Computed values

At the DFT-r2SCAN level, an O atom (bonded to 3 Ga; 3.90 Å from the defect) at interstitial H (charge -1; as a hydroxyl; nearest metals Ga at 2.4 Å, Ga at 2.5 Å, Ga at 2.6 Å, Ga at 3.0 Å and In at 3.1 Å) in amorphous 1:4:1 indium-gallium-zinc oxide (remark: not checked against measurements; a learned potential made the glass; metals trap two of the electrons, and in HSE06 such forms are almost never as stable as charge +1; without the cell's charged background, about 0.2 eV higher per unit of positive charge; with the core hole its sign may differ) shows a ΔE_B(O 1s, initial state) with respect to the pristine-film O average of -0.22 eV and an initial-state O 1s core-level shift (CLS) from the same atom's binding energy in the pristine structure of -0.06 eV.

According to RPBE on r²SCAN geometries, Na diffusing by the vacancy mechanism in trigonal ditantalum nitride [P-31m] (on the Ta sublattice, in a pair with one Ta vacancy) (remark: not checked against measurements) has an E_b(solute–vacancy), with E_b > 0 for attraction of 0.33 eV.